- amorphous HfO2 on amorphous InGaZnO4, Hf atom (bonded to 5 O at 1.96 to 2.12 Å; 2.9 Å from the defect's centre; 2.2 Å into the amorphous HfO2 from the interface) at an O vacancy with added H (charge +3; 0.2 Å into the amorphous InGaZnO4 from the interface) in a stack: r²SCAN ΔSCF on HSE06 geometries (remark: atoms' shifts narrowly missed their lab check; one small model of the interface; includes a wider rearrangement of the stack; atoms move off their sites; the passivant doesn't stay bonded at the defect; the frozen core made Hf's shifts 21% too large in test molecules) core-level Hf 4f binding-energy shift (relative to the mean line inside the amorphous HfO2 without the defect) 0.17 eV
- P42/nmc ZrO$_{2}$ containing 6.25 cation% Si and non-compensating O vacancies on 3.12% of the O sublattice, stress-free, one quasi-random Zr30Si2O62 cell: DFT-PBEsol (remark: not checked against measurements) calculated band gap (counting any defect levels) 0.99 eV